{"formula": "CuZr4Se8", "sg": "F-43m", "xc": "r2SCAN", "E_f [eV per atom]": -1.43}
{"formula": "CaPd2Ge", "sg": "Pnma", "xc": "r2SCAN", "E_f [eV per atom]": -0.79}
{"formula": "lithium metaarsenite", "sg": "P21/c", "xc": "r²SCAN+rVV10", "E_f [eV per atom]": -1.77}
{"formula": "Sr2Au2BiP", "sg": "P-6m2", "xc": "r²SCAN+rVV10", "E_f [eV per atom]": -0.85}
{"formula": "Ca2YBiO6", "sg": "R-3", "xc": "r2SCAN", "E_f [eV per atom]": -2.64}
{"formula": "CaHgCdF6", "sg": "P42nm", "xc": "r2SCAN", "E_f [eV per atom]": -2.72}
{"formula": "Li4ZrIrO6", "sg": "C2", "xc": "r2SCAN", "E_f [eV per atom]": -2.22}
{"formula": "Ti2NbGa", "sg": "Cmcm", "xc": "r2SCAN", "E_f [eV per atom]": -0.36}
{"formula": "Sc2Rh5AgB2", "sg": "P4/mbm", "xc": "r2SCAN", "E_f [eV per atom]": -0.71}
{"formula": "YPt2ZnAl", "sg": "I-4m2", "xc": "r2SCAN", "E_f [eV per atom]": -1.04}
{"formula": "Ba2IrInN", "sg": "P4/mmm", "xc": "r²SCAN+rVV10", "E_f [eV per atom]": -0.57}
{"formula": "Pd3CuZn4", "sg": "P4/mmm", "xc": "r2SCAN", "E_f [eV per atom]": -0.46}
{"formula": "BaMgRhGa2", "sg": "P4/mmm", "xc": "r2SCAN", "E_f [eV per atom]": -0.54}
{"formula": "Y2Bi", "sg": "P4/nmm", "xc": "r²SCAN+rVV10", "E_f [eV per atom]": -0.79}
{"formula": "YRhSn", "sg": "P-62m", "xc": "r2SCAN", "E_f [eV per atom]": -0.95}
{"formula": "Al2VBr8", "sg": "C2/m", "xc": "r²SCAN+U+rVV10", "E_f [eV per atom]": -1.23}
{"formula": "SrAl2SiO6", "sg": "C2/c", "xc": "r2SCAN", "E_f [eV per atom]": -3.23}
{"formula": "CaRh3Si7", "sg": "R-3c", "xc": "r2SCAN", "E_f [eV per atom]": -0.62}
{"formula": "Ca3Pd9B2As", "sg": "P-3m1", "xc": "r2SCAN", "E_f [eV per atom]": -0.64}
{"formula": "Y2ScIr2", "sg": "P4/mbm", "xc": "r2SCAN", "E_f [eV per atom]": -0.81}
{"formula": "Cs3La2PuTe6", "sg": "C2/m", "xc": "r²SCAN+rVV10", "E_f [eV per atom]": -1.66}
{"formula": "Ca6Zn2N", "sg": "Fm-3m", "xc": "r2SCAN", "E_f [eV per atom]": -0.38}
{"formula": "double perovskite Cs2BiCuCl6", "sg": "Fm-3m", "xc": "r²SCAN+rVV10", "E_f [eV per atom]": -1.63}
{"formula": "Ba3RhO6", "sg": "C2/m", "xc": "r2SCAN", "E_f [eV per atom]": -2.10}